Fr$_{2}$BiH (I4mm) was studied in r²SCAN+rVV10, where its density equals 5.36 g/cm³ and its decomposition energy (negative if stable) equals 35 meV/atom.
Within r²SCAN, LiCuMn3Te4 (Pna21) is found to have a ΔE$_{f}$ of -0.51 eV atom⁻¹.
Co$_{23}$Ni$_{3}$ (P-43m) was studied in r²SCAN, where its bulk modulus K equals 204 GPa.
Mg3MoN4 (C2) was studied in r²SCAN, where its shear elastic modulus equals 103 GPa and its elastic modulus equals 252 GPa.